The Fe interstitial (Fe<sub>i</sub>) in ZnTe (space group F-43m, #216) was studied in DFT-HSE06, where its distance from the Fe atom to its nearest neighbour, Zn (charge +2) equals 2.80 Å and its distance from the Fe atom to its nearest neighbour, Zn (charge +1) equals 2.71 Å.